Calculated properties

Task: estimate the G0W0+BSE result for rhombohedral MgHgO2 (R-3m) (at 4 GPa) (remark: doubtful: the reference from which the result counts may be unsound).
Answer: electron–hole binding energy of the lowest direct excitonic state 0.537 eV